Computed values

Calculations on the reaction [C2H6N]* + Ru(EtCp)2 → EtCp* + [C2H6N]Ru(EtCp) (Ru(EtCp)2 = bis(ethylcyclopentadienyl)ruthenium) at a full inhibitor layer of (dimethylamino)trimethylsilane (bound by SiMe3(NMe2) → SiC3H9* + C2H6N*; 0.8 per nm²) on bare a-HfO2 (slab cell with a surface area of 1.19 nm²) with HSE06-D3(BJ)//r2SCAN+rVV10 (remark: not checked against measurements; an unconfirmed saddle; one patch of a glass that a learned potential made) yield an ETS relative to the separated reactants of 2.63 eV and an activation barrier from the adsorbed state of 3.97 eV.